Simulation summary

formula  system  theory  remark  result
amorphous 2:1:2 indium-gallium-zinc oxide  O atom (of those within 4 Å) whose 1s level changes most at an O vacancy (charge +2)  HSE06 on r2SCAN geometries  such values missed their lab check; a learned potential made the glass; some sites include a lasting rearrangement of the glass  mean magnitude of the ¹⁷O quadrupolar coupling constant C_Q over the 3 sites coordinated by 2 In and 2 Zn 3.16 MHz; mean magnitude of the ¹⁷O quadrupolar coupling constant C_Q over the 3 sites coordinated by 3 In and 1 Zn 2.28 MHz; mean abs(C_Q) of ¹⁷O over 4 sites coordinated by 1 In, 1 Ga and 1 Zn 5.42 MHz
amorphous 10:1:1 indium-gallium-zinc oxide  O atom (of those within 4 Å) whose 1s level changes most at an O vacancy holding one H (charge -1; with two electrons trapped on metals)  r2SCAN  such values missed their lab check; a learned potential made the glass; most sites may ionize in a larger cell; some sites aren't minima in HSE06; some sites include a lasting rearrangement of the glass; most sites are probably less stable than at charge +1  mean magnitude of the ¹⁷O quadrupolar coupling constant C_Q over 23 sites 3.62 MHz; lowest absolute value of C_Q(¹⁷O) across 23 sites 0.68 MHz; largest absolute ¹⁷O NQCC (C_Q) of 23 oxygen sites 6.28 MHz; 1σ variation over 23 sites in the unsigned ¹⁷O NMR quadrupolar coupling C_Q 1.60 MHz; mean magnitude of the ¹⁷O quadrupolar coupling constant C_Q over the 4 sites coordinated by 2 In and 1 Ga 5.03 MHz; mean magnitude of the ¹⁷O quadrupolar coupling constant C_Q over the 4 sites coordinated by 2 In and 1 Zn 4.41 MHz
non-crystalline In-Ga oxide of metal composition In:Ga = 1:5  hydroxyl's O at an O vacancy holding two H (charge +2)  LAK on r2SCAN geometries  such values missed their lab check; a learned potential made the glass; some sites include a lasting rearrangement of the glass  mean magnitude of the ¹⁷O quadrupolar coupling constant C_Q over 9 sites 5.88 MHz; lowest absolute value of C_Q(¹⁷O) across 9 sites 4.41 MHz; largest absolute ¹⁷O NQCC (C_Q) of 9 oxygen sites 7.11 MHz; 1σ variation over 9 sites in the unsigned ¹⁷O NMR quadrupolar coupling C_Q 0.93 MHz
amorphous 1:4:1 indium-gallium-zinc oxide  O atom (of those within 4 Å) whose 1s level changes most at an O vacancy holding one H (charge -1; with two electrons trapped on metals)  HSE06 on r2SCAN geometries  such values missed their lab check; a learned potential made the glass; some sites may ionize in a larger cell; some sites include a lasting rearrangement of the glass; most sites are probably less stable than at charge +1  mean magnitude of the ¹⁷O quadrupolar coupling constant C_Q over the 6 sites coordinated by 1 In and 2 Ga 4.65 MHz
amorphous 2:3:1 indium-gallium-zinc oxide  O atom (of those within 4 Å) whose 1s level changes most at interstitial H (charge -1)  LAK on r2SCAN geometries  such values missed their lab check; a learned potential made the glass; some sites aren't minima in HSE06; some sites include a lasting rearrangement of the glass; most sites probably have a lower form  mean magnitude of the ¹⁷O quadrupolar coupling constant C_Q over 32 sites 4.16 MHz; lowest absolute value of C_Q(¹⁷O) across 32 sites 1.35 MHz; largest absolute ¹⁷O NQCC (C_Q) of 32 oxygen sites 6.99 MHz; 1σ variation over 32 sites in the unsigned ¹⁷O NMR quadrupolar coupling C_Q 1.22 MHz; mean magnitude of the ¹⁷O quadrupolar coupling constant C_Q over the 4 sites coordinated by 2 In and 1 Ga 3.89 MHz; mean magnitude of the ¹⁷O quadrupolar coupling constant C_Q over the 3 sites coordinated by 3 In and 1 Ga 2.80 MHz
amorphous 4:1:1 indium-gallium-zinc oxide  hydroxyl's O at interstitial H (charge +1)  LAK on r2SCAN geometries  such values missed their lab check; a learned potential made the glass; some sites aren't minima in HSE06; some sites include a lasting rearrangement of the glass  mean magnitude of the ¹⁷O quadrupolar coupling constant C_Q over 30 sites 5.28 MHz; lowest absolute value of C_Q(¹⁷O) across 30 sites 3.19 MHz; largest absolute ¹⁷O NQCC (C_Q) of 30 oxygen sites 7.06 MHz; 1σ variation over 30 sites in the unsigned ¹⁷O NMR quadrupolar coupling C_Q 1.02 MHz; size of the quadrupole coupling C_Q of ¹⁷O, mean over the 4 sites where it's bonded to 2 In 5.44 MHz; mean magnitude of the ¹⁷O quadrupolar coupling constant C_Q over the 4 sites coordinated by 2 In and 1 Ga 5.39 MHz
non-crystalline In-Ga oxide of metal composition In:Ga = 1:2  O atom (of those within 4 Å) whose 1s level changes most at an O vacancy (charge +2)  LAK on r2SCAN geometries  such values missed their lab check; a learned potential made the glass; some sites include a lasting rearrangement of the glass  mean magnitude of the ¹⁷O quadrupolar coupling constant C_Q over 37 sites 4.59 MHz; lowest absolute value of C_Q(¹⁷O) across 37 sites 0.58 MHz; largest absolute ¹⁷O NQCC (C_Q) of 37 oxygen sites 6.75 MHz; 1σ variation over 37 sites in the unsigned ¹⁷O NMR quadrupolar coupling C_Q 1.69 MHz; size of the quadrupole coupling C_Q of ¹⁷O, mean over the 8 sites where it's bonded to 3 Ga 5.58 MHz; mean magnitude of the ¹⁷O quadrupolar coupling constant C_Q over the 5 sites coordinated by 2 In and 1 Ga 5.59 MHz
amorphous 2:1:1 indium-gallium-zinc oxide  O atom (of those within 4 Å) whose 1s level changes most at an O vacancy holding one H (charge -1; with two electrons trapped on metals)  LAK on r2SCAN geometries  such values missed their lab check; a learned potential made the glass; most sites may ionize in a larger cell; some sites aren't minima in HSE06; some sites include a lasting rearrangement of the glass; most sites are probably less stable than at charge +1  mean magnitude of the ¹⁷O quadrupolar coupling constant C_Q over 34 sites 3.76 MHz; lowest absolute value of C_Q(¹⁷O) across 34 sites 1.05 MHz; largest absolute ¹⁷O NQCC (C_Q) of 34 oxygen sites 5.73 MHz; 1σ variation over 34 sites in the unsigned ¹⁷O NMR quadrupolar coupling C_Q 1.18 MHz; mean magnitude of the ¹⁷O quadrupolar coupling constant C_Q over the 6 sites coordinated by 2 In and 1 Ga 4.61 MHz; mean magnitude of the ¹⁷O quadrupolar coupling constant C_Q over the 3 sites coordinated by 2 In and 1 Zn 4.43 MHz